Simulation summary

Crystal  Symmetry  System  Functional  Result
LuScGe2O7  C2  -  HSEsol  mean electron effective mass 0.43 electron masses
Nb5Ni2  I4/mmm  at 8 GPa  r²SCAN  lattice constant a 3.183 Å; lattice constant c 21.16 Å; density 9.017 g/cm³; mean distance to the nearest neighbour 2.664 Å; shortest distance from Ni to its first shell of neighbours 2.574 Å; longest distance from Ni to its first shell of neighbours 2.600 Å